Simulation summary

Q: What does PET-OMAD-S (machine-learned potential) give for tetragonal CdSn4Se5 [#87]?
A: The min. optical phonon freq. at Γ (imag. as negative) is 27.48 cm^-1.

Q: What does hybrid DFT (HSE06) give for Mg2CoSn [P63/mmc] (+1% biaxial strain in the (0001) plane, other dimensions held)?
A: The density of states within about 0.2 eV of the Fermi energy is 0.350 states/eV per atom.